First-principles data

Nb₄SiBi₂, (100) slab, about 10 Å thick (on the ordered crystal's own axes), with Ta for the outermost Nb / DFT-PBEsol / electronic DOS in a window of about ±0.2 eV centered on the Fermi energy: 0.671 states/eV per atom
Ag₄Ti in I4/m, (100) surface, 6.4 Å film / r2SCAN+SOC / electronic DOS in a window of about ±0.2 eV centered on the Fermi energy: 0.885 states/eV per atom
Fe2Al in I41/amd, (110) surface, 6.3 Å film / r2SCAN+rVV10 / electronic DOS in a window of about ±0.2 eV centered on the Fermi energy: 0.565 states/eV per atom / near-EF spin polarization: -33.22 % / maximum atom-resolved spin moment: 2.966 μB
InAg₂Sr₂ in C2/c, (100) surface, 10.2 Å film / DFT-HSE06 / electronic DOS in a window of about ±0.2 eV centered on the Fermi energy: 0.491 states/eV per atom
GaSc₃O, (110) slab, about 13 Å thick (on the ordered crystal's own axes), with Bi for the outermost Sc / DFT (LDA) / electronic DOS in a window of about ±0.2 eV centered on the Fermi energy: 0.458 states/eV per atom
TiIr5 in Cmmm, (100) surface, 7.6 Å film / DFT-PBEsol / electronic DOS in a window of about ±0.2 eV centered on the Fermi energy: 1.136 states/eV per atom
dizirconium silicide in I4/mmm, (100) surface, 7.7 Å film / r2SCAN+rVV10 / electronic DOS in a window of about ±0.2 eV centered on the Fermi energy: 1.123 states/eV per atom
Co₃Si in Cmcm / DFT-HSE06 (remark: doubtful: the cells may be in different spin or electronic states, so their differences needn't come from the stated change) / electronic DOS in a window of about ±0.2 eV centered on the Fermi energy: 0.382 states/eV per atom / near-EF spin polarization: -25.60 % / maximum atom-resolved spin moment: 2.080 μB
ScAl2 in P6/mmm, (11-20) surface, 11.1 Å film / WC (remark: doubtful) / electronic DOS in a window of about ±0.2 eV centered on the Fermi energy: 0.566 states/eV per atom
AuBa₃ in Cmcm, (110) surface, 12.6 Å film / TM / electronic DOS in a window of about ±0.2 eV centered on the Fermi energy: 1.372 states/eV per atom
Ta3NbV in C2/m, (010) surface, 4.5 Å film / DFT-HSE06 / electronic DOS in a window of about ±0.2 eV centered on the Fermi energy: 1.001 states/eV per atom
V₄GeSiN₂ in P6̄m2, (112̄0) surface, 7.3 Å film / vdW-DF3-opt2 / electronic DOS in a window of about ±0.2 eV centered on the Fermi energy: 0.864 states/eV per atom